orthorhombic La₂Y₂BiSb (Imma, #74); DFT (LDA) (remark: doubtful: it includes the strain energy of another functional's geometry); energy of formation: -0.79 eV per atom
ZrTa2Ru3 (P4/mmm); DFT-r2SCAN; energy of formation: -0.48 eV per atom
AsPTe3 (Cm); r²SCAN+D3(BJ) (remark: without LO-TO splitting); top optical phonon: 292 cm⁻¹
Pb3S2Se (C2/c), -1.6% biaxial strain in the (001) plane; HISS+SOC; energy relative to the unstrained cell: 3.925 meV/atom; mean in-plane stress, positive in tension: -1.453 GPa
Mg2LaPtGa (I4mm); AM05; density of states within about 0.2 eV of the Fermi level: 0.593 states/eV per atom
cubic LiYAuAl (F4̄3m, #216); DFT-PBEsol; shear modulus (Hill average): 45.47 GPa; Young's modulus (Hill average): 116.5 GPa; elastic constant C11: 132.6 GPa; elastic constant C12: 66.24 GPa; elastic constant C44: 56.17 GPa
tetragonal GaAsO₄ (I4̄, #82); DFT-PBEsol; static permittivity: 5.2
tetragonal Hf₃NbCN₃ (I4mm, #107); TPSS; computed band gap: 0.00 eV